Computed values

We ran optB86b-vdW on r2SCAN geometries on Ru impurity in Ti2N in P4_2/mnm, tetragonal (chemical potentials bounded by the elemental phases or spontaneous vacancy formation, competing compounds not considered) (remark: the same calculation in r2SCAN missed its lab check) and found that its equilibrium Ea for Ti-vacancy-assisted diffusion from the ground-state site, Ti-rich is 6.22 eV and its Q (V_Ti mechanism, equilibrium, N-rich, from the most stable site) is 4.04 eV. When Mo impurity in Ti5Si3 in P6_3/mcm, hexagonal (chemical potentials bounded by the elemental phases or spontaneous vacancy formation, competing compounds not considered) is calculated with optB86b-vdW on r2SCAN geometries (remark: the same calculation in r2SCAN missed its lab check; this route is in doubt), the equilibrium Ea for Ti-vacancy-assisted diffusion from the ground-state site, Ti-rich is 5.82 eV and the Q (V_Ti mechanism, equilibrium, Si-rich, from the most stable site) is 4.57 eV.